Pd4MnH in P4/mmm
functional: r²SCAN
bulk modulus: 165 GPa

ZrCuO3 in P-1
functional: PET-OMat, harmonic, on a structure that the potential relaxed and DFT didn't
lowest optical phonon at Γ (negative if imaginary) by a learned potential: 17 cm⁻¹
highest phonon at Γ without the LO shift by a learned potential: 702 cm⁻¹
lowest phonon among the waves that double the cell (negative if imaginary) by a learned potential: 9 cm⁻¹
most imaginary phonon (negative, or 0 if there is none) by a learned potential: 0 cm⁻¹
top of the phonon spectrum by a learned potential: 713 cm⁻¹
mean phonon frequency by a learned potential: 334 cm⁻¹

Ni4MoP in P21/m
functional: r²SCAN
formation energy: -0.26 eV/atom

monoclinic NbLaO4
functional: r²SCAN
density: 5.85 g/cm³
energy above competing phases: -84 meV/atom
cohesive energy: 7.05 eV/atom
expt.: density 5.906 g/cm³ (monoclinic, powder, X-ray density, XRD unit cell)